Within DFT (PBE), a thin (11-20)-oriented layer of In<sub>2</sub>GaAs<sub>3</sub> (t<sub>film</sub> ≈ 11 Å, surface ∥ parent {110}_cubic) is found to have an a-axis length of 7.399 Å, a lattice parameter b of 10.48 Å, an average nearest-neighbor distance ⟨d<sub>NN</sub>⟩ of 2.567 Å and a thickness excluding van der Waals radii of 9.283 Å.